ωB97M-V//ωB97X-D3(BJ) run on fragmentation of gaseous CI3⁺ to CI2⁺ and a neutral I atom (remark: not checked against measurements) finished: dissociation energy at 0 K = 2.53 eV
ωB97M-V//ωB97X-D3(BJ) run on gas-phase dissociation CF3COMe⁻ → CF3C(O)CH2⁻ + H, parent molecule: 1,1,1-trifluoroacetone (remark: not checked against measurements) finished: dissociation energy at 0 K = 1.68 eV